Computed values

| compound | case | method | remark | result |
|---|---|---|---|---|
| fluorinated monoclinic ZrO2(-111), with 18.0 F per nm² | etch step HBr(g) → Br (on 1 Zr) + H (on 1 O) (HBr splitting its H-Br bond, starting over Zr and O), 1.33 nm² surface cell | r²SCAN+rVV10 | the surface is metastable, as it has a lower form | bromine–hydrogen separation in the transition state for the bond that breaks 1.90 Å |
| bilayer-stepped 4H-SiC(0001̄), otherwise H-saturated | reaction Br* + H* → HBr(g) (recombinative desorption) at two neighbouring atoms of a step's edge (Si-Br and Si-H), 2.62 nm² surface cell | r²SCAN+rVV10 | the saddle may be that of another motion | d(Br–H) at the TS (bond formed) 1.42 Å; R(Si-H) in the transition-state geometry, bond broken 4.05 Å; R(Si-Br) in the transition-state geometry, bond broken 4.03 Å; lower limit of the transition-state imaginary frequency 156 cm⁻¹ |
| otherwise H-passivated Si(001)-2×1 surface | reaction Br* + H* → HBr(g) (recombinative desorption) at the two atoms of one dimer (Ge-Br and Ge-H), 2.36 nm² surface cell | r²SCAN+rVV10 | the saddle may be that of another motion | d(Br–H) at the TS (bond formed) 1.42 Å; R(Ge-H) in the transition-state geometry, bond broken 4.00 Å; R(Ge-Br) in the transition-state geometry, bond broken 2.95 Å; lower limit of the transition-state imaginary frequency 96 cm⁻¹ |